DFT results

| Crystal | Space group | Theory | ρ_calc [g/cm³] | ⟨dNN⟩ [Å] |
|---|---|---|---|---|
| tetragonal ScInN2 | I41/amd | GGA-PBEsol | 6.538 | 2.231 |